DFT results

reaction Ru(dmbd)(CO)3* → Ru(dmbd)(CO)2* + CO* on Ru(10-15), dmbd: 2,3-dimethylbutadiene by harmonic transition-state theory on rev-vdW-DF2 (remark: this method missed its lab check on barriers; it probably has a faster way to split) => base-10 logarithm of the forward reaction rate constant in s⁻¹ at 200 °C 9.9, base-10 logarithm of the forward reaction rate constant in s⁻¹ at 300 °C 10.5, base-10 logarithm of the forward reaction rate constant in s⁻¹ at 400 °C 10.9, base-10 logarithm of the reactive sticking coefficient at 300 °C 0.0
reaction Mo(N(CH3)2)4* + H* → Mo(N(CH3)2)3* + HN(CH3)2* on Mo(110) precovered with 11.4 H per nm², supercell area of 1.75 nm² by harmonic transition-state theory on optB88-vdW//rev-vdW-DF2 (remark: the same calculation in rev-vdW-DF2 missed its lab check on clean surfaces' barriers; may be too fast, as any rise to the separated fragments isn't counted) => log10(k_f/s⁻¹) at 200 °C, per site at unit coverages -2.3, log10(k_f/s⁻¹) at 300 °C, per site at unit coverages 0.3, log10(k_f/s⁻¹) at 400 °C, per site at unit coverages 2.2